Calculated properties

1. monoclinic hafnium oxide, point defect Rh_i, net spin 0 μB at charge +3 and 1 μB at charge +2: DFT (r2SCAN) mass-weighted lattice relaxation ΔQ between the +3 and +2 charge states 3.92 amu^½ Å, peak atomic displacement for the +3/+2 charge-state pair 0.46 angstrom